We ran GGA-PBE on a sheet of In4Ga4Se5S3 and found that its mixing energy relative to isostructural In$_{8}$Se$_{5}$S$_{3}$ and Ga$_{8}$Se$_{5}$S$_{3}$ sheets is 14.87 meV per atom.